First-principles data

When an In-for-Ga substitution adjacent to a Mn-for-Ga substitution in wurtzite GaN (charge +2, spin 1, about C1 symmetry) is calculated with PBEsol on HSE06 geometries, the sum of Ga atomic spin populations is 0.12 electrons, the sum of In atomic spin populations is 0.01 electrons, the sum of Mn atomic spin populations is 1.77 electrons and the sum of N atomic spin populations is 0.10 electrons.
We ran DD-PBE0 on HSE06 geometries on Li on Ga's site next to Si on Ga's site in beta-Ga2O3 [C2/m] (charge 0, spin 1/2, on the Ga site with 4 O at a mean 1.84 Å and the Ga site with 4 O at a mean 1.84 Å, about C1 symmetry) and found that its sum of Ga atomic spin populations is -0.02 electrons, its sum of Li atomic spin populations is 0.00 electrons, its sum of O atomic spin populations is 1.02 electrons and its sum of Si atomic spin populations is 0.00 electrons.
When a W-for-Ga substitution in zinc-blende GaP (charge +1, spin 1, about Td symmetry) is calculated with PBEsol on HSE06 geometries, the sum of Ga atomic spin populations is 0.37 electrons, the sum of P atomic spin populations is 0.37 electrons and the sum of W atomic spin populations is 1.26 electrons.